{"compound": "an adlayer of acac on Al/Cu-terminated θ-CuAl2(101)", "system": "1.41 nm² cell, acac: acetylacetonate", "method": "optB88-vdW//rev-vdW-DF2", "remark": "not checked against measurements", "coverage-dependent average formation energy per adsorbate, θ = 0.7 nm⁻², relative to CH4, H2O and H2 in the gas phase [eV]": 3.08, "coverage-dependent average formation energy per adsorbate, θ = 1.4 nm⁻², relative to CH4, H2O and H2 in the gas phase [eV]": 3.08, "coverage-dependent average formation energy per adsorbate, θ = 2.1 nm⁻², relative to CH4, H2O and H2 in the gas phase [eV]": 3.17, "coverage-dependent average formation energy per adsorbate, θ = 2.8 nm⁻², relative to CH4, H2O and H2 in the gas phase [eV]": 3.28, "coverage-dependent average formation energy per adsorbate, θ = 3.6 nm⁻², relative to CH4, H2O and H2 in the gas phase [eV]": 3.35}
{"compound": "atomic O overlayer on the Al-Ru co-terminated (110) face of RuAl", "system": "slab cell with a surface area of 1.01 nm²", "method": "RPBE//rev-vdW-DF2", "remark": "not checked against measurements; the surface itself rearranges", "average formation energy per adsorbate at a coverage of 9.9 nm⁻², relative to gas-phase O2 [eV]": -2.62, "average formation energy per adsorbate at a coverage of 11.8 nm⁻², relative to gas-phase O2 [eV]": -2.59}
{"compound": "an adlayer of atomic Al on Rh(100)", "system": "1.16 nm² cell", "method": "optB88-vdW//rev-vdW-DF2", "remark": "not checked against measurements", "E_f per adsorbate at 12.0 nm⁻² (average, referenced to bulk Al) [eV]": -1.50, "E_f per adsorbate at 13.8 nm⁻² (average, referenced to bulk Al) [eV]": -1.38}